GaAl3O6 (No. 146), point defect Ga_Al^0 (site 2 of 3), calculated in a cell of 40 atoms / DFT-PBEsol / mean radial shift ⟨Δr⟩ of the defect's first neighbours (negative if inward) 0.052 Å / displacement d_max of the most displaced host atom 0.067 Å
Ge3Si3N8 (No. 174), point defect Al_Ge, 1/6 substitution / DFT-PBE (remark: doubtful: the moment doesn't fit the electron count, so bands are partly filled on this k-mesh) / total spin magnetic moment of the cell 0.852 μB / maximum spin magnetic moment on a single atom 0.183 μB
LiSbO2 (No. 99), freestanding sheet, thickness 1 layer / DFT (LDA) (remark: doubtful) / ionisation energy 5.00 eV
SrPbGe2O6 (No. 123) / MACE-MPA-0 (machine-learned potential) / modulus of rigidity (Hill average) 99.73 GPa / E_VRH 248.5 GPa / C11 323.1 GPa / C12 51.76 GPa / C13 118.9 GPa / C33 242.4 GPa
CaMg2I6 (No. 12) / MACE-MPA-0+D3(BJ) (machine-learned potential) / modulus of rigidity (Hill average) 8.98 GPa / E_VRH 22.73 GPa / Poisson's ratio (Hill) 0.265
monoclinic indium germanate, point defect Ga_Ge, 1/6 substitution / DFT-PBEsol / substitutional energy 2.05 eV
Sn3SiC4 (No. 215) / DFT-PBE / bulk modulus B 142 GPa
Co3Pd (Imm2), (100) surface, 7.7 Å film / DFT-PBE / net magnetic moment μ 1.46 μB/atom
Hf2VRe3 (No. 194) / DFT-PBE / unit-cell parameter a 5.289 Å / lattice parameter c 8.450 Å / crystallographic density D_x 15.68 g/cm3 / average nearest-neighbor distance ⟨d_NN⟩ 2.750 Å / mean interatomic distance between hafnium and its 16 nearest neighbouring atoms 3.111 Å
PbSi4Ge5 (Cm) / DFT-PBEsol / unit-cell parameter a 6.919 Å / b lattice parameter 3.995 Å / lattice parameter c 16.78 Å
wilkmanite (Ni3Se4) (C2/m), S substituting for Se (5-fold site), 25% S / DFT-PBEsol / D(E) averaged from about 0.4 eV below to about 0.4 eV above E_F 0.611 states/eV per atom
cesium hexafluorostannate(11-20) slab (No. 164), 12.6 Å slab / HSE06@PBE / ionisation energy 9.79 eV
Ta2CN (No. 156), point defect V_Ta^0 (next to 3 C and 1 N), calculated in a cell of 36 atoms / r2SCAN+D3(BJ) / D(E) averaged from about 0.4 eV below to about 0.4 eV above E_F 0.389 states/eV per atom
CuPt-ordered InGaSb2(11-20) slab, 9.1 Å slab / PBE+D3(BJ) / ionisation energy 4.59 eV
InBP2 (No. 160) / MACE-MPA-0 (machine-learned potential) / modulus of rigidity (Hill average) 22.46 GPa / E_VRH 61.02 GPa / C11 84.30 GPa / C12 42.13 GPa / C13 76.16 GPa / C33 180.0 GPa
Sn2SiGeO8 (No. 44) / MACE-MPA-0 (machine-learned potential) / formation energy -1.97 eV/atom
SrBi3(111) slab (No. 221), 11.5 Å slab / revPBE+D3(BJ) (remark: doubtful: it includes the strain energy of another functional's geometry) / surface energy 0.80 J/m2
In6Se3Te2S (No. 8) / HSE06@PBE / calculated smallest valence-to-conduction band gap at the same k-point 0.851 eV
NbP (I41md), W substituting for Nb, 1 in 18 / PET-MAD-S 1.6+D3(BJ) (machine-learned potential) / substitutional energy 1.48 eV
Cd2SSe (P63mc) / Stillinger-Weber (force field) / volume 26.2 Å³/atom
NbWO4 (No. 119) / DFT-PBE / formation energy -2.16 eV/atom
HfWTe8 (No. 89) / PW91 (remark: doubtful: it includes the strain energy of another functional's geometry) / formation energy -0.22 eV/atom
WMo2ReSe8 (No. 44) / r2SCAN+SOC (remark: doubtful: it includes the strain energy of another functional's geometry) / formation energy -0.55 eV/atom
MoCr2Ge6(001) slab (No. 21), 20.0 Å slab / DFT-r2SCAN (remark: doubtful: it includes the strain energy of another functional's geometry) / surface energy 1.27 J/m2
RbBe2BO3F2 (R32), neutral F vacancy, 36-atom cell, from the pure elements / r2SCAN+D3(BJ) / formation energy E_f 7.09 eV
CdZn3O4 (No. 8) / PBE+D3 (remark: doubtful: it includes the strain energy of another functional's geometry) / formation energy -1.34 eV/atom
Mg2CdO3 (No. 11) / DFT-PBEsol / modulus of rigidity (Hill average) 82.92 GPa / E_VRH 209.9 GPa / Poisson's ratio (Hill) 0.266 / polycrystalline P-wave velocity 6.904 km/s / transverse sound velocity v_t of the polycrystalline aggregate 3.898 km/s / Debye characteristic temperature from elastic data 587.6 K
TiSnSe4 (No. 10), freestanding sheet, layer count 4 / DFT-PBE / workfunction 5.62 eV
Cr2MoB12 (No. 71) / DFT-PBEsol / crystallographic density D_x 4.751 g/cm3 / average nearest-neighbor distance ⟨d_NN⟩ 1.823 Å / unit-cell parameter a 4.808 Å / b lattice parameter 5.570 Å / lattice parameter c 8.604 Å / mean interatomic distance between chromium and its 12 nearest neighbouring atoms 2.181 Å
Al7SnSe6S2 (Cm), middle pair / r2SCAN+D3(BJ) / minimum distance between the two tin atoms 3.683 Å
tetragonal tin monophosphide(100) slab, 11.6 Å slab / PW91 (remark: doubtful: it includes the strain energy of another functional's geometry) / surface energy 0.57 J/m2
zinc-blende GaAs (F-43m), (110) surface, 16.3 Å film / DFT-PBE / surface energy 0.56 J/m2 [experimental value: surface energy = 0.86 J/m² (zinc-blende, (110) face)]